crystal  space group  case  method  remark  result
Pt2Te  P63/mmc  (0001) surface, 8.7 Å film  rVV10  -  vacuum work function 5.3 eV
LaY4Al2  -  (11-20)-oriented film, roughly 8 angstroms thick, using the ordered phase's crystallographic axes, outermost aluminum atoms replaced by indium  mBEEF  -  vacuum work function 3.5 eV
(110)-oriented antifluorite Mg2C surface  -  11.5 Å thick film  TASK  -  valence band maximum below the vacuum level 3.7 eV
Sc3GeS2  -  (001)-oriented film, t_film ≈ 11 Å, surface ∥ parent {110}_cubic, outermost Sc → Ga  LDA  -  density of states within about 0.2 eV of the Fermi energy 0.359 states/eV per atom
Ba5Mg4Ga  -  (110)-oriented film, t_film ≈ 9 Å, surface ∥ parent {110}_cubic, outermost Ga → Al  HSE06  -  density of states within about 0.2 eV of the Fermi energy 0.844 states/eV per atom
SrNiAl2  #160  Ag at the Ni position, Ag doping level: 7.69%  PBEsol  -  density of states within about 0.4 eV of the Fermi energy 0.575 states/eV per atom
(0001)-oriented Mg4Zn3 surface  #176  6.9 Å thick film  optB88-vdW  doubtful  vacuum work function 3.5 eV
K3CuC4N4  #161  B at the C position (2-fold site), 1 in every 8 substituted  GW (G0W0@r2SCAN)  -  calculated max. energy gap near E_F 3.498 eV; calculated electronic gap between occupied and empty levels 2.863 eV